| Compound | Symmetry | System | Theory | Remark | Substitutional energy [eV] |
|---|---|---|---|---|---|
| SrCu<sub>2</sub>O<sub>2</sub> | I4<sub>1</sub>/amd | point defect S<sub>O</sub>, on 1 of 20 sublattice sites | DFT (PBEsol) | - | 1.68 |
| 1T-titanium ditelluride | - | point defect Bi<sub>Te</sub>, on 1 of 18 sublattice sites | vdW-DF-cx | doubtful: it includes the strain energy of another functional's geometry | 1.22 |